DFT results

CsRbCl2 in P-3m1, +1% biaxial strain in the (0001) plane
functional: vdW-DF-cx
calculated minimum vertical band gap: 5.113 eV